Calculated properties

We ran LAK on r2SCAN geometries on an In atom (bonded to 6 O at 2.10 to 2.44 Å) in amorphous In-Zn oxide (In:Zn = 5:1) (defect-free, quenched sample 7) (remark: such values missed their lab check, which had only other elements; a learned potential made the glass) and found that its ¹¹⁵In quadrupolar coupling constant C_Q is -232 MHz.

When an In atom (bonded to 6 O; 2.67 Å from the defect) at interstitial H (charge -1; as a hydroxyl; nearest metals Ga at 2.6 Å, In at 2.7 Å, In at 2.7 Å, In at 2.8 Å and Ga at 3.0 Å) in amorphous In-Ga mixed oxide with a molar In-to-Ga ratio of 2:1 is calculated with HSE06 on r2SCAN geometries (remark: such values missed their lab check, which had only other elements; a learned potential made the glass; it may ionize in a larger cell; metals trap two of the electrons, and in HSE06 such forms are almost never as stable as charge +1), the ¹¹⁵In quadrupolar coupling constant C_Q is -204 MHz.

We ran LAK on r2SCAN geometries on an In atom (bonded to 6 O; 3.57 Å from the defect) at interstitial H (charge -1; as H on metal; nearest metals Zn at 1.6 Å, Ga at 1.8 Å, In at 3.1 Å, In at 3.3 Å and In at 3.3 Å) in amorphous In-Ga-Zn-O (In:Ga:Zn = 3:1:1) (remark: such values missed their lab check, which had only other elements; a learned potential made the glass; usually not the lowest form at this charge) and found that its ¹¹⁵In quadrupolar coupling constant C_Q is -131 MHz.

When an In atom (bonded to 6 O; 2.44 Å from the defect) at interstitial H (charge -1; as a hydroxyl; nearest metals In at 2.4 Å, In at 2.6 Å, In at 2.8 Å, In at 2.8 Å and In at 3.5 Å) in amorphous In-Ga oxide (In:Ga = 3:1) is calculated with LAK on r2SCAN geometries (remark: such values missed their lab check, which had only other elements; a learned potential made the glass; it may ionize in a larger cell; metals trap two of the electrons, and in HSE06 such forms are almost never as stable as charge +1; includes a lasting rearrangement of the glass), the ¹¹⁵In quadrupolar coupling constant C_Q is -138 MHz.

When an In atom (bonded to 5 O; 3.63 Å from the defect) at an O vacancy holding two H (charge 0; as two H on metals; the missing O was bonded to 1 In and 2 Zn; nearest metals Zn at 1.9 Å, In at 2.1 Å, Zn at 2.1 Å, Zn at 2.8 Å and Zn at 3.0 Å) in amorphous In-Ga-Zn-O (In:Ga:Zn = 5:1:6) is calculated with r2SCAN (remark: such values missed their lab check, which had only other elements; a learned potential made the glass; includes a lasting rearrangement of the glass), the ¹¹⁵In quadrupolar coupling constant C_Q is 282 MHz and the asymmetry parameter of the nuclear quadrupole interaction is 0.25.

We ran HSE06 on r2SCAN geometries on an In atom (bonded to 6 O; 2.92 Å from the defect) at interstitial H (charge -1; as H on metal; nearest metals Ga at 1.7 Å, In at 2.1 Å, In at 2.1 Å, In at 2.9 Å and Ga at 3.2 Å) in amorphous In-Ga-Zn-O (In:Ga:Zn = 3:2:1) (remark: such values missed their lab check, which had only other elements; a learned potential made the glass; usually not the lowest form at this charge) and found that its ¹¹⁵In quadrupolar coupling constant C_Q is 151 MHz.

We ran HSE06 on r2SCAN geometries on an In atom (bonded to 5 O; 2.55 Å from the defect) at interstitial H (charge -1; as a hydroxyl; nearest metals In at 2.4 Å, In at 2.5 Å, Zn at 2.6 Å, In at 2.7 Å and In at 2.8 Å) in amorphous In-Zn oxide (In:Zn = 2:1) (remark: such values missed their lab check, which had only other elements; a learned potential made the glass; it may ionize in a larger cell; metals trap two of the electrons, and in HSE06 such forms are almost never as stable as charge +1; includes a lasting rearrangement of the glass) and found that its ¹¹⁵In quadrupolar coupling constant C_Q is 102 MHz.

When an In atom (bonded to 5 O; 3.99 Å from the defect) at an O vacancy (charge +2; the missing O was bonded to 1 In and 3 Zn; nearest metals Zn at 1.9 Å, Zn at 2.4 Å, Zn at 2.4 Å, In at 2.6 Å and Zn at 3.1 Å) in amorphous In-Ga-Zn-O (In:Ga:Zn = 2:1:2) is calculated with r2SCAN (remark: such values missed their lab check, which had only other elements; a learned potential made the glass), the ¹¹⁵In quadrupolar coupling constant C_Q is 372 MHz and the asymmetry parameter of the nuclear quadrupole interaction is 0.68.

We ran r2SCAN on an In atom (neighbours O at 2.11, 2.19, 2.19, 2.24, 2.24, 2.38 and 2.51 Å; nearest metal Ga at 3.19 Å; 3.24 Å from the defect) at interstitial H (charge +1; as a hydroxyl; nearest metals Ga at 2.3 Å, Ga at 2.4 Å, In at 2.5 Å, Ga at 3.0 Å and In at 3.0 Å) in amorphous In-Ga oxide (In:Ga = 1:2) (remark: such values missed their lab check, which had only other elements; a learned potential made the glass) and found that its ¹¹⁵In quadrupolar coupling constant C_Q is 265 MHz and its asymmetry parameter of the nuclear quadrupole interaction is 0.44.

When an In atom (bonded to 5 O; 3.75 Å from the defect) at interstitial H (charge +1; as a hydroxyl; nearest metals Ga at 2.4 Å, Ga at 2.5 Å, In at 2.7 Å, Ga at 2.9 Å and Ga at 3.0 Å) in amorphous In-Ga-Zn oxide (In:Ga:Zn = 2:3:1) is calculated with r2SCAN (remark: such values missed their lab check, which had only other elements; a learned potential made the glass), the ¹¹⁵In quadrupolar coupling constant C_Q is -194 MHz and the asymmetry parameter of the nuclear quadrupole interaction is 0.57.